Al16Pd7W in P4/mmm, far pair
functional: PET-OMat-S (machine-learned potential)
defect pairing energy (negative when pairing is favourable): -0.026 eV

Cu5Ge2P13Si10 in Cm, close pair
functional: DFT-HSE06
remark: doubtful: it includes the strain energy of another functional's geometry
defect pairing energy (negative when pairing is favourable): -1.099 eV

Cd9Al2Zn13O24 in Cm, close pair
functional: SOGGA
remark: doubtful: it includes the strain energy of another functional's geometry
defect pairing energy (negative when pairing is favourable): 0.780 eV

YSc6Se7S in Pmm2, far pair
functional: HISS
remark: doubtful: it includes the strain energy of another functional's geometry
defect pairing energy (negative when pairing is favourable): 0.391 eV

C3Ge11InSn3 in P1, close pair
functional: HSE03
remark: doubtful: it includes the strain energy of another functional's geometry
defect pairing energy (negative when pairing is favourable): -0.530 eV

Sr2NiPt5Ga8 in I4/mmm, close pair
functional: rev-vdW-DF2
remark: doubtful: it includes the strain energy of another functional's geometry
defect pairing energy (negative when pairing is favourable): 0.212 eV

Sr5LuO12 in P1, middle pair
functional: DFT-HSE06
remark: doubtful: it includes the strain energy of another functional's geometry
defect pairing energy (negative when pairing is favourable): -1.090 eV

Mg7AgSi4 in Cm, middle pair
functional: DFT-r2SCAN
remark: doubtful: the reference from which the result counts may be unsound
defect pairing energy (negative when pairing is favourable): 0.555 eV

Al9Ga2InP6Sb6 in P1, middle pair
functional: HISS
remark: doubtful: it includes the strain energy of another functional's geometry
defect pairing energy (negative when pairing is favourable): 0.101 eV

AsCu2Hf2S7Sc2 in P21/m, middle pair
functional: WC
remark: doubtful: it includes the strain energy of another functional's geometry
defect pairing energy (negative when pairing is favourable): -0.243 eV

Ag2Al9FeTi4 in Cm, close pair
functional: rMS-RPBEl
remark: doubtful: it includes the strain energy of another functional's geometry
defect pairing energy (negative when pairing is favourable): 0.561 eV

Au16In9Pd2 in I4mm, close pair
functional: r2SCAN+SOC
remark: doubtful: it includes the strain energy of another functional's geometry
defect pairing energy (negative when pairing is favourable): 0.015 eV

As3Cd6P9Si5Sn in P1, far pair
functional: SevenNet-0 (machine-learned potential)
defect pairing energy (negative when pairing is favourable): -0.001 eV

Pd6Se7Cl in Pm, close pair
functional: DFT (LDA)
remark: doubtful: it includes the strain energy of another functional's geometry
defect pairing energy (negative when pairing is favourable): 0.041 eV

ScTa4V7 in C2221, middle pair
functional: DFT-r2SCAN
remark: doubtful: the cell, or its vacuum, may be too small for this result
defect pairing energy (negative when pairing is favourable): -0.522 eV

Al19MgMo4 in P1, close pair
functional: HSE03
remark: doubtful: it includes the strain energy of another functional's geometry
defect pairing energy (negative when pairing is favourable): 0.200 eV

In5GaAl3As9 in P1, close pair
functional: PET-OMAD-S (machine-learned potential)
defect pairing energy (negative when pairing is favourable): -0.001 eV

Ga6AlCN6 in C2, close pair
functional: SevenNet-0 (machine-learned potential)
defect pairing energy (negative when pairing is favourable): 0.135 eV

Y21Se12Cl2 in P-1, middle pair
functional: SevenNet-l3i5 (machine-learned potential)
defect pairing energy (negative when pairing is favourable): -0.015 eV

Sr2In4O7N in P1, far pair
functional: MS-B86bl
remark: doubtful: it includes the strain energy of another functional's geometry
defect pairing energy (negative when pairing is favourable): 0.015 eV

Al11RhO18 in P-1, far pair
functional: PET-OMat-S (machine-learned potential)
defect pairing energy (negative when pairing is favourable): -0.077 eV

In7FeP8 in Fmm2, close pair
functional: r2SCAN+rVV10
remark: doubtful: the cells may be in different spin or electronic states, so their differences needn't come from the stated change
defect pairing energy (negative when pairing is favourable): 1.526 eV

Ag18Ca9Cd2Ga16 in Cm, middle pair
functional: DFT-r2SCAN
remark: doubtful
defect pairing energy (negative when pairing is favourable): 0.030 eV

B4Mg11N12Sc in Cm, close pair
functional: PET-OMAD-S (machine-learned potential)
defect pairing energy (negative when pairing is favourable): 1.246 eV